DFT results

Q: What does PBEsol + Boltzmann transport with a constant mean free path give for NbPd2 (space group Immm, #71) (crystal structure from r²SCAN, cell edges a, b, c in order of increasing length) (remark: the same calculation in r2SCAN missed its lab check; the mean Hall coefficient's sign depends on the scattering that is assumed; so anisotropic that a polycrystal's value can lie far from the mean)?
A: The weak-field ordinary Hall coefficient at 295 K with the magnetic field along the a axis is 0.007 ×10⁻¹⁰ m³/C, the ordinary low-field Hall coefficient R_H for B ∥ b at 295 K (negative for electrons) is -0.994 ×10⁻¹⁰ m³/C, the low-field ordinary Hall coefficient R_H at 295 K for B ∥ c is 0.787 ×10⁻¹⁰ m³/C and the orientationally averaged weak-field ordinary Hall coefficient at 295 K is -0.067 ×10⁻¹⁰ m³/C.

Task: estimate the HSE06 ΔSCF on r2SCAN+rVV10 geometries result for an F atom (bonded to Si, and to Al of the surface) of intact adsorbed SiMe3F on non-crystalline Al2O3 carrying 7.2 OH per nm² of surface (coverage 0.90 × 10¹⁴ cm⁻²) (remark: its lab check passed, but had no case like this; one small patch, and a learned potential made the glass; the surface is metastable, as it has a lower form).
Answer: binding energy E_b of the fluorine 1s level with respect to the vacuum level of the surface without adsorbates (calibrated to one measured line) 692.60 eV

Task: estimate the r²SCAN result for a free-standing 0.41 nm thick (111) film of Cu (space group Fm-3m, #225) (2-atomic-layer-thick film) (remark: not checked against measurements).
Answer: energy per atom relative to the bulk crystal at 0 K 0.530 eV per atom and energy relative to bulk, normalised to the nominal surface area (T = 0 K) 1.53 J m⁻²

Q: What does r²SCAN give for an O atom (neighbours Ga at 1.89 Å (which has 5 O), Ga at 1.91 Å (3 O), Ga at 2.02 Å (5 O), Zn at 2.39 Å (5 O); 2.32 Å from the defect) at an O vacancy (charge +1; the missing O was bonded to 3 Ga; nearest metals Ga at 1.6 Å, Ga at 2.7 Å, Ga at 2.8 Å, Ga at 3.1 Å and Ga at 3.4 Å) in amorphous gallium zinc oxide with an atomic Ga:Zn ratio of 5:1 (remark: a learned potential made the glass; this form is never the stable one in HSE06)?
A: The l = 0 component of the spin population in the atom's PAW augmentation sphere is 0.007 electrons and the p-projected spin density integrated over the atomic PAW sphere is 0.049 electrons.

Task: estimate the HSE06 (relaxed in HSE06) result for fluorine interstitial (F_i) in a-In-Ga-Zn-O with In:Ga:Zn = 1:4:1 (average over sites, Fermi energy at the conduction band bottom, with respect to ½F2) (remark: a learned potential made the glass; not checked against measurements).
Answer: formation energy in charge state -1 -3.42 eV

Q: What does rev-vdW-DF2 give for SiH4 on TiN(111) capped by 1 ML F in the N lattice sites of the next layer (1.08 intact molecules per nm²) (remark: not checked against measurements; an idealized termination)?
A: The adsorption energy E_ads (negative = exothermic) is -0.17 eV.

Task: estimate the transition-state theory on r2SCAN+rVV10 result for the reaction O-Hf(NEtMe)3* + H2O → O-Hf(NEtMe)2(OH)* + HNEtMe (co-reactant's ligand exchange; following O-H* + Hf(NEtMe)4 → O-Hf(NEtMe)3* + HNEtMe; the grafted Hf is bonded to one O and one OH of the surface) on amorphous Ta2O5 with 4.7 OH per nm² (1.27 nm² cell) (remark: this method missed its lab check on barriers; a barrierless path may exist; a higher saddle may lie on the way; one patch of a glass that a learned potential made).
Answer: log10 of the reaction rate per free site in s⁻¹ from the gas at 1 Torr and 200 °C 3.6, log10 of the reaction rate per free site in s⁻¹ from the gas at 1 Torr and 300 °C 3.2, log10 of the reaction rate per free site in s⁻¹ from the gas at 1 Torr and 400 °C 3.0, log10 of the rate coefficient in s⁻¹ for crossing the barrier out of the adsorbed state at 100 °C 3.9, log10 of the rate coefficient in s⁻¹ for crossing the barrier out of the adsorbed state at 200 °C 5.7 and log10 of the rate coefficient in s⁻¹ for crossing the barrier out of the adsorbed state at 300 °C 6.8

Q: What does r2SCAN+rVV10 give for baddeleyite-type ZrO2 (P21/c) containing compensating V_O on 1.56% of the O sublattice and 6.25% La (cation basis) that fills in turn neighboring cation planes whose normal is the polar phase's b axis (unstrained Zr30La2O63 supercell) (remark: not checked against measurements)?
A: The pseudocubic short-axis length is 5.149 Å, the middle pseudocubic lattice parameter is 5.263 Å and the largest pseudocubic lattice parameter is 5.297 Å.

Q: What does r²SCAN give for an interstitial hydrogen atom in molybdenite (MoS2) (space group P63/mmc, #194) (2H polytype, at the measured lattice, charge -1, Cs symmetry, local vibrational mode: the highest of 3, mainly a stretch of S-H)?
A: The mode kinetic energy fraction on the defect H is 0.98, the modal KE fraction (S neighbour, 1.43 Å from defect H) is 0.02 and the polar angle θ of the displacement relative to c (defect H) is 51 deg.

Task: estimate the LAK on r2SCAN geometries result for an O atom (bonded to 2 In and 1 Ga; 3.77 Å from the defect) (the higher in coupling of 2 such) at interstitial H (charge +1; as a hydroxyl; nearest metals Ga at 2.3 Å, In at 2.7 Å, In at 2.8 Å, Ga at 2.8 Å and In at 3.0 Å) in a-InGaZnO4 (remark: such values missed their lab check; a learned potential made the glass).
Answer: C_Q(¹⁷O) 5.47 MHz

Task: estimate the ωB97M-V/SMD//B3LYP-D4 result for the reaction in which H2O2 oxidizes the Si-Si bond of the silicon model cluster Si(OH)3-SiH3 in water (1 further explicit water, etchant at 1 mol/L, multistep oxidation) (remark: this method missed its lab check; the change with temperature is unreliable).
Answer: activation free energy at 80 °C (largest rise from the reactants or any earlier minimum) 118.9 kJ/mol and log10 of the per-bond transition state theory rate in s⁻¹ at 80 °C in 1 M etchant -4.7

Task: estimate the transition-state theory on HSE06-D3(BJ)//r2SCAN+rVV10 result for the reaction O-AlMe(OiPr)* + H → O-Al(OiPr)* + CH4 (ligand's removal by a hydrogen atom; following O-H* + AlMe2(OiPr) → O-AlMe(OiPr)* + CH4; the grafted Al is bonded to one O and one OH of the surface) on α-cristobalite SiO2(101) with 4.9 single silanols per nm² (1.63 nm² cell) (remark: not checked against measurements).
Answer: log10 of the reaction rate per free site in s⁻¹ from the gas at 1 Torr and 100 °C -8.4, log10 of the reaction rate per free site in s⁻¹ from the gas at 1 Torr and 200 °C -5.8, log10 of the reaction rate per free site in s⁻¹ from the gas at 1 Torr and 300 °C -4.1 and log10 of the reaction rate per free site in s⁻¹ from the gas at 1 Torr and 400 °C -2.9